First-principles data

antiperovskite Sm3AlC, silicon substituting for aluminum (Si(Al)), 1/8 substitution
functional: HISS
DOS near E_F (about ±0.4 eV): 0.305 states/eV per atom
spin polarization around the Fermi energy: -0.46 %
net spin magnetisation per cell: 122.1 μB
max. atomic spin moment m_s: 4.987 μB

ScTi5N6 in C2/m, neutral N vacancy (site 2 of 2), 36-atom cell
functional: optPBE-vdW
DOS near E_F (about ±0.4 eV): 0.403 states/eV per atom

LaGa2 intermetallic in P6/mmm
functional: HSE06
DOS near E_F (about ±0.4 eV): 0.414 states/eV per atom

ScHf2Zn9 intermetallic in C2/m
functional: PBEsol
DOS near E_F (about ±0.4 eV): 0.633 states/eV per atom

lanthanum rhodium germanide (La2RhGe) in Amm2
functional: PBEsol
DOS near E_F (about ±0.4 eV): 0.825 states/eV per atom

Nb3Ir intermetallic in Pm-3n, hafnium substituting for iridium (Hf(Ir)), 1/8 substitution
functional: HSEsol
DOS near E_F (about ±0.4 eV): 0.537 states/eV per atom

Mg5Ni intermetallic in P-62m, neutral magnesium antisite on the nickel site (Mg(Ni)), 36-atom host supercell
functional: SCAN
DOS near E_F (about ±0.4 eV): 0.387 states/eV per atom

Fe2PtPd intermetallic in P2/m, gold substituting for platinum (Au(Pt)), 1/8 substitution
functional: HSE06
remark: doubtful: the cells may be in different spin or electronic states, so their differences needn't come from the stated change
DOS near E_F (about ±0.4 eV): 0.295 states/eV per atom
spin polarization around the Fermi energy: -39.50 %
net spin magnetisation per cell: 59.16 μB
max. atomic spin moment m_s: 3.631 μB